Calculations on substitutional phosphorus on the selenium site (PSe) (next to 4 Zn) in ordered Mg₀.₅Zn₀.₅S₀.₅Se₀.₅ (space group Cm) (x_P = 11.1%) with DFT-r2SCAN yield a largest local spin magnetic moment μ_spin of 0.254 μB.
With AM05, we obtain for substitutional cadmium on the palladium site (CdPd) (next to 7 Au, 3 Cu and 2 Pd) in Au2 Cu1 Pd2 (space group C2/m) (x_Cd = 25%) an electronic density of states near the Fermi level (within about 0.4 eV) of 0.398 states/eV per atom.